DFT results

Crystal; Space group; Functional; Mean atomic volume [Å^3/atom]
orthorhombic TiHf2CN2; #44; PET-OMat-S (machine-learned potential); 11
trigonal Hg8SeS3Te4; #156; PET-OMat-S (machine-learned potential); 32